Computed values

## tetragonal Ni₃Au₄ in I4/mmm, #139
EAM (force field) results
remark: without LO-TO splitting
highest phonon wavenumber at q = 0 (without LO–TO splitting): 229 1/cm

## triclinic C₁₅H₁₀O₂ in P1̄, #2
HSE06+D3(BJ) results
remark: without LO-TO splitting
highest phonon wavenumber at q = 0 (without LO–TO splitting): 3258 1/cm

## Ag3PrBi2 in P-3m1
MACE-MPA-0 (machine-learned potential) results
remark: without LO-TO splitting
highest phonon wavenumber at q = 0 (without LO–TO splitting): 113 1/cm

## Cu3AgIn5 in I-4m2
PET-OMat-S (machine-learned potential) results
remark: without LO-TO splitting
highest phonon wavenumber at q = 0 (without LO–TO splitting): 173 1/cm

## orthorhombic Y₂Sc₂BiSe₃ in Cmmm, #65
PET-MAD-S 1.6 (machine-learned potential) results
remark: without LO-TO splitting
highest phonon wavenumber at q = 0 (without LO–TO splitting): 219 1/cm

## orthorhombic CI₃F in Pnma, #62
PET-MAD-S 1.6+D3(BJ) (machine-learned potential) results
remark: without LO-TO splitting
highest phonon wavenumber at q = 0 (without LO–TO splitting): 1025 1/cm

## L12 Pd3Au in Pm-3m
DFT (PBEsol) results
remark: without LO-TO splitting
highest phonon wavenumber at q = 0 (without LO–TO splitting): 211 1/cm

## orthorhombic uranium borocarbide in Cmcm, #63
PET-OMat-S (machine-learned potential) results
remark: without LO-TO splitting
highest phonon wavenumber at q = 0 (without LO–TO splitting): 949 1/cm

## orthorhombic Zr₃Pd₂Cu in Cmmm, #65
SevenNet-l3i5 (machine-learned potential) results
remark: doubtful: it relaxed to a cell whose proportions differ from the given one's by over 8%; without LO-TO splitting
highest phonon wavenumber at q = 0 (without LO–TO splitting): 177 1/cm

## monoclinic PbMgAsO₄F in C2/c, #15
SevenNet-0 (machine-learned potential) results
remark: without LO-TO splitting
highest phonon wavenumber at q = 0 (without LO–TO splitting): 789 1/cm

## orthorhombic Sc₂S₂Te in Immm, #71
rev-vdW-DF2 results
remark: without LO-TO splitting
highest phonon wavenumber at q = 0 (without LO–TO splitting): 335 1/cm

## trigonal ZrMo₂Se₈ in P3̄m1, #164
rVV10 results
remark: without LO-TO splitting
highest phonon wavenumber at q = 0 (without LO–TO splitting): 349 1/cm

## tetragonal AgCdSbS₄ in I4̄, #82
PET-OMat-S+D3(BJ) (machine-learned potential) results
remark: without LO-TO splitting
highest phonon wavenumber at q = 0 (without LO–TO splitting): 360 1/cm

## tetragonal Hf₂WPt in P4/mmm, #123
DFT (PBEsol) results
remark: without LO-TO splitting
highest phonon wavenumber at q = 0 (without LO–TO splitting): 179 1/cm

## hexagonal hafnium diboride, +3% uniaxial strain along [0001], other dimensions held
DFT (PBEsol) results
remark: without LO-TO splitting
highest phonon wavenumber at q = 0 (without LO–TO splitting): 822 1/cm

## monoclinic CuAg in P2₁/m, #11
DFT (PBEsol) results
remark: without LO-TO splitting
highest phonon wavenumber at q = 0 (without LO–TO splitting): 207 1/cm

## cubic CuNb in Pm3̄m, #221
SevenNet-l3i5 (machine-learned potential) results
remark: without LO-TO splitting
highest phonon wavenumber at q = 0 (without LO–TO splitting): 150 1/cm

## cubic CaLaAuCd in F4̄3m, #216
r2SCAN meta-GGA results
remark: without LO-TO splitting
highest phonon wavenumber at q = 0 (without LO–TO splitting): 166 1/cm

## orthorhombic IrPt₂Cu₃ in Pmmm, #47
HSE12s results
remark: without LO-TO splitting
highest phonon wavenumber at q = 0 (without LO–TO splitting): 209 1/cm

## TiWMo2Co12 in P-6m2
EAM (force field) results
remark: without LO-TO splitting
highest phonon wavenumber at q = 0 (without LO–TO splitting): 334 1/cm

## trigonal BaCdCu₂P₂ in P3̄m1, #164
SevenNet-0 (machine-learned potential) results
remark: without LO-TO splitting
highest phonon wavenumber at q = 0 (without LO–TO splitting): 233 1/cm

## monoclinic LiPO₂ in P2₁/m, #11
MACE-MPA-0+D3(BJ) (machine-learned potential) results
remark: without LO-TO splitting
highest phonon wavenumber at q = 0 (without LO–TO splitting): 1092 1/cm

## Cd4S2SeTe in P3m1
Stillinger-Weber (force field) results
remark: without LO-TO splitting
highest phonon wavenumber at q = 0 (without LO–TO splitting): 362 1/cm

## orthorhombic Rh₅Co in Cmmm, #65
SevenNet-0 (machine-learned potential) results
remark: without LO-TO splitting
highest phonon wavenumber at q = 0 (without LO–TO splitting): 206 1/cm